DFT results

TaWMo2Se8 (space group Cm), neutral Se vacancy (site 8 of 8), 24-atom cell, from the pure elements | DFT-r2SCAN (remark: doubtful: it includes the strain energy of another functional's geometry) | defect formation energy: 2.7 eV
Pt2GeSi2 (space group No. 11) | HSEsol+SOC | near-Fermi-level density of states (DOS, window half-width ≈ 0.2 eV): 0.262 states/eV per atom
Rb2SnBr2Cl4 (space group No. 139) | DFT-PBEsol | CBM effective mass: 0.41 m0
Ca5Ge3O11 (space group No. 2), P dopant on an O site (PO) (site 4 of 11), 1 in 22 | DFT-HSE06 | lattice constant a: 7.003 Å | length of lattice vector b: 6.907 Å | cell length c: 11.56 Å | average distance from the impurity site to its closest neighbour: 2.194 Å | ΔV_atom/V_atom: 3.365 %
Cd4Zn2Se5Te (space group P3m1) | DFT-PBEsol | calculated occupied-unoccupied gap: 0.000 eV
TiSi3TaC5 (space group P3m1), neutral C vacancy (site 1 of 5), 40-atom cell, from the pure elements | SOGGA11 | defect formation energy: 1.1 eV
YHfIr2 (space group No. 123), Ti dopant on a Hf site (TiHf), 1 in 8 | DFT-PBEsol | near-Fermi-level density of states (DOS, window half-width ≈ 0.4 eV): 0.658 states/eV per atom
Hf4NbN4 (space group I4/m), (001) surface, 4.5 Å film | DFT-HSE06 | E_vac − E_F: 2.8 eV
NiVO4(110) surface (space group No. 15), 9.0 Å film | PET-OMat-S (machine-learned potential) | E_surf: 0.5 J/m^2
WAl (space group Fd-3m), (111) surface, 10.8 Å film | HSE03 | E_vac − E_F: 4.7 eV
Cr4BiSe8 (space group No. 166), neutral interstitial B (B_i), 26-atom cell | DFT-r2SCAN | near-Fermi-level density of states (DOS, window half-width ≈ 0.4 eV): 0.256 states/eV per atom | near-E_F spin polarization: 57.71 % | M_tot per cell: 23.36 μ_B | maximum atom-resolved spin moment: 3.248 μ_B
Ba2MgBi2 (space group Ibam) | DFT-r2SCAN | E_form: -1.0 eV atom⁻¹
Sc2Pt9Zn (space group P4/mmm), neutral Sc vacancy, 24-atom cell | DFT-PBEsol | near-Fermi-level density of states (DOS, window half-width ≈ 0.4 eV): 0.784 states/eV per atom
Cu2CdSnBi2 (space group No. 115) | DFT-PBEsol | ρ: 9.393 g/cm³ | mean distance to the closest neighbouring atom: 2.809 Å | mean bond length at the Sn site for 4-fold coordination: 2.798 Å | mean bond length at the Cd site for 4-fold coordination: 2.830 Å
ordered Ga0.25Al0.75Sb (space group No. 121), neutral Sb-on-Ga antisite defect (SbGa), 32-atom cell, from the pure elements | DFT-r2SCAN (remark: doubtful) | defect formation energy: 1.8 eV
ZrAu3(100) surface (space group No. 59), 7.2 Å film | DFT-HSE06 | calculated band gap: 0.0 eV
Ti6Ga2N (space group No. 123), Si dopant on a Ga site (SiGa), 1 in 8 | DFT-PBEsol | near-Fermi-level density of states (DOS, window half-width ≈ 0.4 eV): 1.040 states/eV per atom
YPt2Al(11-20) surface (space group No. 166), 6.5 Å film | DFT-HSE06 | calculated band gap: 0.0 eV
Sc3Ru2Pt (space group P4/mmm), (110) surface, 9.1 Å film | DFT-r2SCAN | E_surf: 2.0 J/m^2
MoNiSi(100) surface (space group No. 62), 8.9 Å film | PET-OMat-S (machine-learned potential) | E_surf: 2.9 J/m^2
VNi14Ga (space group No. 123), neutral interstitial H (H_i), 32-atom cell, from the pure elements | DFT-r2SCAN (remark: doubtful) | defect formation energy: 0.0 eV
Zr3TaS8 (space group No. 166) | DFT (LDA) | near-Fermi-level density of states (DOS, window half-width ≈ 0.4 eV): 0.312 states/eV per atom
alpha-As2Te3 (space group C2/m), V substituting for As (6-fold site), 1 in 12 | DSH (remark: doubtful) | calculated maximum bandgap in the neighbourhood of the Fermi energy: 0.943 eV | calculated occupied-unoccupied gap: 0.943 eV [expt.: undoped As2Te3 (C2/m): band gap = 1.0 eV (298 K)]
ScAgSe2(10-10) surface (space group No. 164), 13.4 Å film | LAK | ionization potential: 5.7 eV
MgZrN2, (001) thin film, about 11 Å thick ({11-20} on the underlying hexagonal axes) | HSEsol | calculated minimum direct band gap: 2.547 eV
Ti3Ir2NiInAl2 (space group No. 38), neutral Al vacancy (VAl), 27-atom cell | DFT-PBEsol | near-Fermi-level density of states (DOS, window half-width ≈ 0.4 eV): 0.594 states/eV per atom
ordered GaAs0.125Sb0.875 (space group No. 38) | r2SCAN+D3(BJ)-ATM | calculated maximum bandgap in the neighbourhood of the Fermi energy: 0.341 eV | calculated occupied-unoccupied gap: 0.341 eV
MgRuRhSi(110) surface (space group No. 216), 8.4 Å film | DFT-PBEsol | E_vac − E_F: 4.3 eV
SrNiAgGe (space group No. 129) | DFT-PBEsol | near-Fermi-level density of states (DOS, window half-width ≈ 0.2 eV): 0.647 states/eV per atom | polycrystalline shear modulus in the Voigt-Reuss-Hill approximation: 18.05 GPa | Young's modulus (Voigt–Reuss–Hill average): 48.69 GPa | elastic stiffness constant C11: 87.29 GPa | elastic stiffness constant C12: 32.28 GPa | elastic stiffness constant C13: 42.79 GPa
IGZO (InGaZnO4) (space group No. 160), Hf dopant on a Ga site (HfGa), 1 in 4 | r2SCAN+rVV10 | calculated maximum bandgap in the neighbourhood of the Fermi energy: 1.772 eV | calculated occupied-unoccupied gap: 0.000 eV [expt.: undoped InGaZnO4 (phase not stated): band gap = 3.4 eV]
ScGa3Al3N7 (space group No. 8), neutral Al vacancy (VAl) (site 3 of 3), 42-atom cell | DFT-HSE06 | calculated maximum bandgap in the neighbourhood of the Fermi energy: 1.683 eV | calculated occupied-unoccupied gap: 0.773 eV | M_tot per cell: 3 μ_B | maximum atom-resolved spin moment: 0.645 μ_B
Zr4GaC2 (space group Cmcm), neutral Zr vacancy (4-fold site), 42-atom cell | DFT-r2SCAN | near-Fermi-level density of states (DOS, window half-width ≈ 0.4 eV): 0.484 states/eV per atom